{"formula": "W3Hf5Si6Ge2", "sg": "Pmm2", "xc": "GGA-PBEsol", "electronic DOS in a window of about ±0.4 eV centered on the Fermi energy [states/eV per atom]": 0.445}